Simulation summary

Q: What does PBE0-D3(BJ) give for the gas-phase reaction SiMe(NMe2)3 + NH3 → SiMe(NH2)(NMe2)2 + HNMe2 (remark: not checked against measurements)?
A: The heat of reaction at 298 K (ΔH, negative if exothermic) is 4.9 kJ/mol and the entropy change of the reaction at 298 K and 1 bar is 30 J/(mol K).